monoclinic Rh3ReAs4 in Pm, no. 6 (ε_biax = +2% in the (001) plane, all other strains zero) was studied in HSE06, where its calculated electronic band gap equals 0.00 eV.